## reaction Mo((CH3)3CN)2(N(CH3)2)2* → Mo((CH3)3CN)2(CH3NCH2)(N(CH3)2)* + H* on Mo(110) precovered with 2.3 (CH3)3CN per nm², surface cell area 1.75 nm²
harmonic transition-state theory on RPBE//rev-vdW-DF2 results
remark: may be too fast, as any rise to the separated fragments isn't counted
log10 of the reaction probability per collision from the gas (300 °C, if the layer doesn't block it): -52.0